Simulation summary

Al4Ga3AgCa2 (P-4m2), neutral Ca_i center, 30-atom cell by r2SCAN → density of electronic states g(E) within roughly 0.4 eV on either side of the Fermi level 0.266 states/eV per atom